When NaNd2CuS4 in Cmcm is calculated with DFT-r2SCAN, the formation energy is -1.81 eV/atom.

We ran DFT-r2SCAN on FePtCu in Imm2 and found that its formation energy is -0.21 eV/atom.

We ran DFT-r2SCAN on La3Rh4Al7 in C2/m and found that its formation energy is -0.80 eV/atom.

When MnCrCl6 in C2 is calculated with r2SCAN+U+rVV10, the formation energy is -1.33 eV/atom.

When BaTa2N4 in Cc is calculated with DFT-r2SCAN, the formation energy is -1.27 eV/atom.

When C10H9Cl2HgN3 in P-1 is calculated with r2SCAN+rVV10, the formation energy is -0.12 eV/atom.

We ran DFT-r2SCAN on BiCuGe2S6 in C2/c and found that its formation energy is -0.31 eV/atom.

We ran DFT-r2SCAN on Mg2ScTi3S8 in R-3m and found that its formation energy is -1.70 eV/atom.

When Y4Ru2CuZn in R-3m is calculated with DFT-r2SCAN, the formation energy is -0.34 eV/atom.

We ran DFT-r2SCAN on CuNiTe in F-43m and found that its formation energy is -0.07 eV/atom.

We ran DFT-r2SCAN on BaCo2Ga6Al3 in P6/mmm and found that its formation energy is -0.39 eV/atom.

When ScHfZn2 in P4/mmm is calculated with DFT-r2SCAN, the formation energy is -0.30 eV/atom.

We ran r2SCAN+rVV10 on Li6HgI8 in Fm-3m and found that its formation energy is -1.15 eV/atom.

We ran r2SCAN+rVV10 on Rb3La2ErSe6 in C2/m and found that its formation energy is -2.06 eV/atom.

We ran DFT-r2SCAN on La4Ag2InGa in R-3m and found that its formation energy is -0.46 eV/atom.

When K2HgTeSe in P21/m is calculated with r2SCAN+rVV10, the formation energy is -0.92 eV/atom.

We ran DFT-r2SCAN on Y4PTeS2 in P2/m and found that its formation energy is -1.99 eV/atom.

We ran DFT-r2SCAN on Mg2Cu3Ga2 in C2/m and found that its formation energy is -0.14 eV/atom.

When Ti5GaAs2 in I4/mcm is calculated with DFT-r2SCAN, the formation energy is -0.85 eV/atom.

When PbMo6S8 in R-3 is calculated with DFT-r2SCAN, the formation energy is -0.80 eV/atom.

We ran DFT-r2SCAN on Cr4Mn in I4/m and found that its formation energy is 0.04 eV/atom.

When K3Cd2OsO6 in C2/m is calculated with DFT-r2SCAN, the formation energy is -1.44 eV/atom.

We ran DFT-r2SCAN on Mg14NbCu in P-6m2 and found that its formation energy is 0.09 eV/atom.

We ran r2SCAN+rVV10 on Mg3BiSb in P21/m and found that its formation energy is -0.37 eV/atom.

We ran DFT-r2SCAN on Rb2Na4P6O18·6H2O in P-1 and found that its formation energy is -1.90 eV/atom.

When ZnFeGe2O6 in C2/c is calculated with r2SCAN+U, the formation energy is -1.79 eV/atom.

We ran DFT-r2SCAN on ScAg2Bi in P4/mmm and found that its formation energy is -0.27 eV/atom.

When V3Pd4 in P6/mmm is calculated with DFT-r2SCAN, the formation energy is -0.16 eV/atom.

We ran DFT-r2SCAN on KCuNiSe3 in P21/m and found that its formation energy is -0.55 eV/atom.

We ran r2SCAN+rVV10 on Hf2ZrSe6 in C2/m and found that its formation energy is -1.54 eV/atom.

We ran r2SCAN+rVV10 on Rb2ZnSnTe4 in I-42m and found that its formation energy is -0.78 eV/atom.

When BaMg2Ag in Cmcm is calculated with DFT-r2SCAN, the formation energy is -0.19 eV/atom.